Calculated properties

crystal; symmetry; case; functional; intraband plasma frequency [eV]
BaTl4; C2/m; -; r2SCAN, from the optical spectrum; 3.31
Y2MgSn; Fm-3m; wavelength: 633, thickness: 10; PBEsol, from the optical spectrum; 3.67
Na5SnSb4; P4/m; -; r2SCAN+rVV10, from the optical spectrum; 5.71
Zn3F7; Cmmm; -; r2SCAN+rVV10, from the optical spectrum; 2.29
Na2Zn; Pnma; -; r2SCAN+rVV10, from the optical spectrum; 4.77
RhPtZn2; Fm-3m; -; r2SCAN, from the optical spectrum; 6.03
ZrMoTc2; Fm-3m; -; r2SCAN, from the optical spectrum; 4.10
CaPd2Cd2; I4/mmm; -; r2SCAN, from the optical spectrum; 5.39
SrCa7Pd2; Fm-3m; -; r2SCAN, from the optical spectrum; 3.30
RhIrO4; Cmmm; -; r2SCAN, from the optical spectrum; 3.30
SbAs; Fm-3m; -; r2SCAN+rVV10, from the optical spectrum; 6.79
Y4NbTe5; I4/m; wavelength: 633, thickness: 10; r2SCAN, from the optical spectrum; 3.56